{"compound": "a-SiO2 with OH coverage of 4.1 nm⁻²", "system": "surface O atom (bonded to Si; accepting an H bond from N, accepting an H bond from O; 0.1 Å below the adsorbate-free surface's top heavy atom) beside reacted tBuNH2 (turned into C4H12N (with H from the slab, with no bond to the surface)), surface concentration Γ = 0.69 nm⁻²", "method": "PBEsol ΔSCF on r2SCAN+rVV10 geometries", "remark": "its lab check passed, but had no case like this; one small patch, and a learned potential made the glass; the surface is metastable, as it has a lower form; other products may be lower", "O 1s core-level binding energy (CLBE, from the surface's pre-adsorption vacuum level, aligned to one measured peak) [eV]": 536.32, "EB(O 1s) − EB(substrate O 1s) [eV]": -1.84}
{"compound": "bare (-111) surface of monoclinic HfO2", "system": "surface O atom (bonded to 2 Hf, and to W of the adsorbate; level with the adsorbate-free surface's top heavy atom) beside intact adsorbed WF6, surface concentration Γ = 0.76 nm⁻²", "method": "r2SCAN ΔSCF on r2SCAN+rVV10 geometries", "remark": "its lab check passed, but had no case like this; at best metastable, as a reacted form is lower", "O 1s core-level binding energy (CLBE, from the surface's pre-adsorption vacuum level, aligned to one measured peak) [eV]": 536.73, "EB(O 1s) − EB(substrate O 1s) [eV]": 1.24, "initial-state O 1s chemical shift referenced to the substrate signal [eV]": 0.95, "relaxation contribution to the O 1s chemical shift with respect to the substrate peak [eV]": 0.29}